Calculated properties

Hf3TiIr4 (space group Imm2), -0.5% biaxial strain in the (100) plane by MACE-MPA-0 (machine-learned potential) -> atomic volume 16.8 A^3/atom
WRhCu4 (space group F-43m) by SCAN -> atomic volume 12.2 A^3/atom
Rb4CdP2 (space group R-3m) by r²SCAN-L -> atomic volume 39.9 A^3/atom
lanthanum hafnate (space group C2/m) by PBEsol -> atomic volume 17.8 A^3/atom